Compound	Case	Method	Remark	Highest occupied level of the slab's upper half (relative to vacuum) [eV]	Lowest unoccupied level of the slab's upper half (relative to vacuum) [eV]
GaN(10-10) with a 1:1 F:Ga and 1:1 H:N top-layer termination, after HF adsorption of 6.1 nm⁻²	periodic surface cell, 0.99 nm² in area	HSE06//r2SCAN+rVV10	a rebuilt layer, which a real surface needn't reach	-9.43	-5.50
H-covered 4H-SiC(000-1) face (H:C = 1:1 in the top layer) after 9.2 H per nm² are replaced by Cl	periodic surface cell, 0.98 nm² in area	HSE06//r2SCAN+rVV10	a rebuilt layer, which a real surface needn't reach; on the hexagonally stacked one of this polytype's two terraces; r2SCAN+rVV10 missed its lab check on level shifts	-6.06	-3.74
rearranged bare (0001)-oriented beta-Si3N4 surface that has adsorbed 6.0 × 10¹⁴ HF molecules/cm²	periodic surface cell, 1.50 nm² in area	HSE06//r2SCAN+rVV10	a rebuilt layer, which a real surface needn't reach	-6.91	-0.89
initially bare Si(111), with adatoms and rest atoms (2×2), after adsorbing 2.0 HBr per nm²	1.53 nm² cell	HSE06//r2SCAN+rVV10	a rebuilt layer, which a real surface needn't reach; r2SCAN+rVV10 missed its lab check on level shifts	-5.66	-4.05